{"compound": "vapor-phase SiHCl insertion into a bond of SiF4 producing SiHClFSiF3", "method": "r²SCAN-D4//ωB97X-D3(BJ)", "heat of reaction ΔH at 298 K [kJ mol⁻¹]": -172.3}